According to r2SCAN, orthorhombic LaOs2RhB2 in Cmmm, #65 has an energy of formation of -0.46 eV/atom. According to our DFT code (PBE) with saddles, copper alloyed with 0.11% tin and having 200 nm grains with Σ5(310) boundaries has a solute left in the grains of 0.053 at%, a segregation energy of -0.729 eV and a log10 of the lifetime in hours of 2.51. At the r2SCAN level, Cs5GdO4 in P-1 (species: Cs2O) shows an energy to give off solid Cs2O of 0.02 eV per formula unit of Cs₂O and a mass that the first step gives off as Cs2O of 63.6 %. According to r2SCAN, a (111)-oriented surface of orthorhombic IrPtSi3 in Pnma, #62 has a surface energy of 1.50 J/m2. According to our DFT code (r²SCAN), GaSb, doped with 10^20.56 cm⁻³ Be, grown at 700 °C with anion share 0.6 has an acceptor level of 0.00997 eV and a log10 of the solubility per cm³ of 20.46. At the r2SCAN level, a (001)-oriented surface of orthorhombic SrMgPd2Ag in Pmmn, #59 shows a work function of 2.13 eV. According to VASP (PBE+U), Ag(100)|NiO|MnO at +2% strain has a work function of 2.81 eV, an ordering energy of 39.6 meV and a work of separation of 0.477 J/m². According to r2SCAN, monoclinic Nb2Ru2Sb2H in Cm, #8 (spin-unpolarized) has a density of 8.74 g/cm³ and a cohesive energy of 5.00 eV/atom. At the r²SCAN+rVV10 level, a (01-11)-oriented surface of trigonal BaGa2H2 in P-3m1, #164 shows a surface energy of 0.95 J/m2. According to r²SCAN+D3, rhombohedral BaLaBrF4 in R3m, #160 has an energy of formation of -4.00 eV/atom. At the r2SCAN level, GdLu2Cd3 in Cmcm shows a density of 9.11 g/cm³, an energy above competing phases of 60 meV/atom, a cohesive energy of 2.92 eV/atom and a states at Fermi level of 0.61 per eV per atom. At the r2SCAN level, hexagonal uranium(VI) oxide in P6/mmm, #191 shows a density of 6.16 g/cm³, an energy above competing phases of 32 meV/atom and a cohesive energy of 6.70 eV/atom. Experimentally, UO3 (phase not stated) has a density of 8.34 g/cm³. According to BEEF-vdW, CaTbAl4 in R-3m has an energy of formation of -0.43 eV/atom. According to NEVPT2, orthorhombic CsGaF4 in Pmmn, #59 has an energy of Cr³⁺'s ⁴T2 band of 1.75 eV and an energy of Cr³⁺'s ⁴T1(F) band of 2.91 eV. At the DFT code (PBEsol) level, Si: silicon with 2 B, 1 F and 1 H added, and 1 Si removed, in charge state −1, structure a519aa shows an energy from the start of -0.19 eV. According to r²SCAN+rVV10, orthorhombic SrLa2C6 in Fmmm, #69 has an energy of formation of -0.26 eV/atom.